Calculated properties

[r2SCAN with HSE06 band edges] Na2LuMoO4(PO4) (Ibca), N_O, site 16f at 0.04 0.13 0.77 (remark: further charges may be stable): (+3/+2) thermodynamic transition level above the valence band edge = 1.50 eV, (+3/+2) thermodynamic transition level below the conduction band edge = 4.21 eV, (+2/+1) thermodynamic transition level above the valence band edge = 1.62 eV, (+2/+1) thermodynamic transition level below the conduction band edge = 4.09 eV, (+1/0) thermodynamic transition level above the valence band edge = 2.29 eV, (+1/0) thermodynamic transition level below the conduction band edge = 3.42 eV
[r2SCAN] GdRu2SiC (Cmcm), dilute Mo impurity (remark: it replaces Si): dissolution enthalpy under solute-saturated conditions = 0.21 eV, ΔV = 5.9 Å³ per solute atom
[r2SCAN+rVV10] Pd2S3 (Pmmn): monolayer electron affinity χ = 4.62 eV, monolayer thickness excluding van der Waals radii = 3.58 Å, repeat distance per layer in the bulk = 6.41 Å, closest interlayer contact distance = 3.49 Å
[r2SCAN] Cu2In2SiS6 (Cc): atomic volume = 21 Å^3/atom
[r2SCAN+U] Ba2CoSi2O7 (P-421m), (101) surface, ending in O (out of SiO3) over Ba, SiO2 (out of SiO3) and Co: sphere-integrated magnetic moment of the topmost cobalt atoms = 2.42 Bohr magnetons
[r2SCAN with HSE06 band edges] NaAu(IO3)4 (P1), Na_Au, in equilibrium with the phases into which the crystal would decompose (remark: further charges may be stable): energy of defect formation with the Fermi level at the gap centre = 1.51 eV
[HSE06] 2H delafossite silver aluminium oxide, C_O: (+1/0) thermodynamic transition level above the valence band edge = 0.71 eV, (+1/0) thermodynamic transition level below the conduction band edge = 2.13 eV, (0/-1) thermodynamic transition level above the valence band edge = 2.26 eV, (0/-1) thermodynamic transition level below the conduction band edge = 0.58 eV
[r2SCAN] IrGe2(20-1) slab (C2/m), Ge termination above Ge and Ir: workfunction = 4.8 eV
[r2SCAN] Zr2TiN(011) slab (Immm), Ti termination above Zr: workfunction = 3.6 eV
[r2SCAN] NdSF(101) slab (P4/nmm), S termination above F: surface energy = 1.0 J/m2
[HSE06] C8H4ClN2OTl(012) slab (P2_1/c), H termination above 2 H (out of TlH2), Tl (out of TlH2) and C, from the bulk band edges: electron affinity χ = 2.2 eV
[r2SCAN] MgZn3Se4 (P-43m): formation energy per atom = -1.0 eV/atom
[HSE06] antifluorite disodium selenide (Fm-3m), Cu_i: (+2/+1) thermodynamic transition level above the valence band edge = 0.41 eV, (+2/+1) thermodynamic transition level below the conduction band edge = 2.63 eV
[DD-RSH-CAM] BaAgSb (P6_3/mmc), Ag_i: (+1/0) thermodynamic transition level above the valence band edge = 0.43 eV, (+1/0) thermodynamic transition level below the conduction band edge = 0.00 eV
[r2SCAN+rVV10] NaAg2CeCl8 (P2/m): energy above the convex hull = 42 meV per atom, cohesive energy per atom = 3.40 eV/atom, crystal density = 3.56 g/cm3
[r2SCAN] DyZnPO (R-3m), (10-14) surface, ending in ZnO over P (remark: 4f levels left out): mean in-plane tensile surface stress = 0.8 N/m
[r2SCAN+rVV10] AgNb2PS10 (C2/c), (100) surface, ending in S over Ag: surface energy = 0.2 J/m2
[r2SCAN with HSE06 band edges] 3C-carborundum (F-43m), Ni_C: no. of unpaired electrons for defect charge +2 = 0.00, no. of unpaired electrons for defect charge +1 = 1, no. of unpaired electrons for defect charge 0 = 0.00
[r2SCAN] orthorhombic-I hafnium(IV) oxide (Pbca), neutral V_O, site 8c at 0.0 0.02 0.74, O-rich: energy of formation = 6.6 eV
[r2SCAN] NiCuSb2(10-11) slab (P-3m1), half a layer of Ni termination above Sb: surface energy = 0.9 J/m2
[r2SCAN with HSE06 band edges] Al5As3S3 (Pmm2), O_As, site 1c at 0.5 0 0.26, in the growth that favours it most (remark: further charges may be stable): formation energy at the VBM for charge state +1 = 1.12 eV, formation energy at the VBM for charge state 0 = 2.53 eV, formation energy at the VBM for charge state -1 = 3.93 eV
[r2SCAN] Ca3C3Cl2(010) slab (Cmcm), half a layer of Cl termination above Cl: perpendicular relaxation of the outermost chlorine atoms away from the slab's central plane = -0.28 Å
[r2SCAN] Heusler MgNi2In, neutral V_Mg, Mg-rich (remark: ends as Ni on Mg's site beside a vacancy of Ni): defect formation energy without geometry optimisation = 2.30 eV, net moment change = 0.0 Bohr magnetons
[HSE06] SrIr2P2(10-10) slab (P3_221), P termination above IrP, from the bulk band edges: ionization potential = 4.7 eV